Simulation summary

LDA predicts that GaCu6Ge (space group P-6m2, #187) has a density of states within about 0.2 eV of the Fermi level of 0.305 states/eV per atom. r2SCAN predicts that Al3NiY3Ge2 (space group P-62m, #189) has a density of states within about 0.2 eV of the Fermi level of 0.472 states/eV per atom. LDA gives cobalt monoboride (space group Pnma, #62) a density of states within about 0.2 eV of the Fermi level of 0.178 states/eV per atom and an energy relative to the Cmcm structure of -28.06 meV/atom. BLYP predicts that HgNa3F6 (space group R3, #146) (at 4 GPa) (remark: doubtful: the average over energy may be far from the value at the Fermi level itself, and can even change the other way) has a density of states within about 0.2 eV of the Fermi level of 1.020 states/eV per atom. HSE06 gives Ga2Al2PBi3 (space group R3m) (on the lattice of Ga2Al2PSb3) a density of states within about 0.2 eV of the Fermi level of 0.044 states/eV per atom. TM predicts that Fe5Si (space group Cmmm, #65) has a density of states within about 0.2 eV of the Fermi level of 0.798 states/eV per atom, a spin polarisation near the Fermi level of -16.50 % and a largest spin moment on one atom of 2.454 μB. PBEsol gives AuLaSi (space group Pmma, #51) a density of states within about 0.2 eV of the Fermi level of 0.622 states/eV per atom, a shear modulus (Hill average) of 29.61 GPa, a Young's modulus (Hill average) of 80.05 GPa, a Drude plasma energy (mean over directions) of 4.035 eV, a resistivity times mean free path, ρλ (mean over directions) of 15.28 10⁻¹⁶ Ω m² and a Poisson's ratio (Hill average) of 0.352. r2SCAN gives half-Heusler CoMnTe (+3% uniaxial strain along [111]) a density of states within about 0.2 eV of the Fermi level of 0.441 states/eV per atom, a mean Fermi velocity of 4.498 10⁵ m/s, a spin polarisation near the Fermi level of 95.29 %, a largest spin moment on one atom of 3.874 μB, an energy relative to the unstrained cell of 6.087 meV/atom and a uniaxial stress, positive in tension of 3.844 GPa. PBEsol gives Sn2Si7C (space group R3m, #160) (-1.5% biaxial strain in the (0001) plane) a density of states within about 0.2 eV of the Fermi level of 0.121 states/eV per atom, an energy relative to the unstrained cell of 4.690 meV/atom and a mean in-plane stress, positive in tension of -2.617 GPa. vdW-DF2 predicts that SnInCu2Pd2 (space group I4mm, #107) has a density of states within about 0.2 eV of the Fermi level of 0.409 states/eV per atom. HISS gives B2 InRh (+0.8% biaxial strain in the (110) plane) a density of states within about 0.2 eV of the Fermi level of 0.385 states/eV per atom, a mean Fermi velocity of 5.513 10⁵ m/s, an energy relative to the unstrained cell of 1.841 meV/atom and a mean in-plane stress, positive in tension of 2.002 GPa. HISS predicts that CuCoWTi (space group Pmmm, #47) (-1% uniaxial strain along [001]) has a density of states within about 0.2 eV of the Fermi level of 0.556 states/eV per atom, a mean Fermi velocity of 4.512 10⁵ m/s, an energy relative to the unstrained cell of 0.463 meV/atom and a uniaxial stress, positive in tension of -0.879 GPa. r2SCAN gives Ga3BNSb3 (space group Amm2, #38) (on the lattice of Ga3BNAs3) a density of states within about 0.2 eV of the Fermi level of 0.127 states/eV per atom. PBEsol predicts that Pd5MgAs (space group P4/mmm, #123) has a density of states within about 0.2 eV of the Fermi level of 0.380 states/eV per atom, a shear modulus (Hill average) of 62.06 GPa, a Young's modulus (Hill average) of 164.7 GPa, an elastic constant C11 of 217.6 GPa, an elastic constant C12 of 134.8 GPa and an elastic constant C13 of 125.3 GPa. HSE06 predicts that Si2CGe (space group P-4m2, #115) (at 7.5 GPa) has a density of states within about 0.2 eV of the Fermi level of 0.109 states/eV per atom. r2SCAN+rVV10 predicts that Ni2V3 (space group I4/mmm, #139) (-1% uniaxial strain along [001]) has a density of states within about 0.2 eV of the Fermi level of 0.881 states/eV per atom, an energy relative to the unstrained cell of 1.245 meV/atom and a uniaxial stress, positive in tension of -3.148 GPa.